With DFT (r2SCAN), we obtain for AsBrF6Rb2 (space group C2/m, #12) an energy of formation of -2.50 eV/atom.

Calculations on SrCaRh (space group Pmma) with DFT (r2SCAN) yield a states at the Fermi level per eV per atom of its element (Sr 4d) of 0.39, a states at the Fermi level per eV per atom of its element (Ca 3d) of 0.29 and a states at the Fermi level per eV per atom of its element (Rh 4d) of 0.38.

Calculations on Ac2Br2Ge (space group R-3m, #166) with r²SCAN+rVV10 yield a calculated least direct gap of 0.73 eV and a calculated band gap with spin-orbit coupling of 0.65 eV.

With DFT (r2SCAN), we obtain for ScCoSn (space group P-62m) a states at Fermi level with spin-orbit coupling of 0.41 per eV per atom.

With DFT (r2SCAN), we obtain for RuOF (space group P21/c) a quadrupole coupling size (O) of 4.19 MHz, a highest NQR line (O) of 1.23 MHz, a field gradient Vzz (F) of 11.2 ×10²¹ V/m² and a field gradient's asymmetry (F) of 0.98.

Calculations on Cs2Np2Se6Sn (space group C2/m, #12) with r²SCAN+rVV10 yield a field gradient Vzz (Cs) of -10.5 ×10²¹ V/m², a field gradient's asymmetry (Cs) of 0.20, a quadrupole coupling size (Cs) of 0.875 MHz, a highest NQR line (Cs) of 0.187 MHz, a field gradient Vzz (Sn) of -1.54 ×10²¹ V/m² and a field gradient's asymmetry (Sn) of 0.39.

Calculations on ordered MgIn0.5Ga0.5 (space group P4/mmm, #123) with DFT (r2SCAN) yield a nearest neighbours (Mg–Ga) of 2.92 Å and a nearest neighbours (In–In) of 3.14 Å.

Calculations on NiTi12Zn3 (space group P4/mmm, #123) with DFT (r2SCAN) yield a plasma frequency of 1.82 eV, a rms Fermi velocity of 1.45 ×10⁵ m/s, a resistivity times mean free path of 24.4 ×10⁻¹⁶ Ω m², a lowest plasma frequency of 1.70 eV, a highest plasma frequency of 1.87 eV and a resistivity times mean free path along best axis of 23.1 ×10⁻¹⁶ Ω m².

Calculations on InMoO4 (space group P21/c) with r²SCAN+U yield an electrons per atom (filled shells, In 5s) of 0.5, a band centre from the valence band top (filled shells, In 5s) of -6.04 eV, an electrons per atom (filled shells, In 5p) of 0.7, a band centre from the valence band top (filled shells, In 5p) of -4.61 eV, an electrons per atom (filled shells, Mo 4d) of 3.4 and a band centre from the valence band top (filled shells, Mo 4d) of -4.56 eV.

Calculations on MgTaZn2 (space group P4/mmm, #123) with DFT (r2SCAN) yield an elastic constant (C11) of 208 GPa, an elastic constant (C12) of 47.9 GPa, an elastic constant (C13) of 78.6 GPa, an elastic constant (C33) of 119 GPa, an elastic constant (C44) of 106 GPa and an elastic constant (C66) of 35.6 GPa.

With r²SCAN+U, we obtain for Cs2F6KV (space group R-3m, #166) an other spins edge below the valence band top of 3.51 eV and an other spins edge above the conduction band bottom of 1.22 eV.

With DFT (r2SCAN), we obtain for BaRu4Ge4 (space group I4/m) an electrons per atom (filled shells, Ba 5p) of 6.0, a band centre from the Fermi level (filled shells, Ba 5p) of -13.80 eV, an electrons per atom (filled shells, Ru 4d) of 7.5, a band centre from the Fermi level (filled shells, Ru 4d) of -2.61 eV, an electrons per atom (filled shells, Ge 4s) of 1.4 and a band centre from the Fermi level (filled shells, Ge 4s) of -9.34 eV.